First-principles data

At the DFT (r2SCAN) level, tetragonal Mg2Cd3Se2Te3(100) surface in I-4m2 (8.9-Å-thick slab) shows an electron affinity of 3.8 eV.

At the optB88-vdW level, Ba3Sr2Pd in Immm shows a density of states within about 0.4 eV of the Fermi level of 0.973 states/eV per atom, a shear modulus (Hill average) of 7.54 GPa, a Young's modulus (Hill average) of 18.88 GPa and a Poisson's ratio (Hill average) of 0.252.

At the r2SCAN+D3(BJ)+SOC level, monoclinic Hf3ZrPd4Ge4 in Pm shows a formation energy of -0.9 eV per atom.

At the optB86b-vdW+U level, monoclinic HCrO2 in Cc shows a largest spin moment on one atom of 2.966 μB.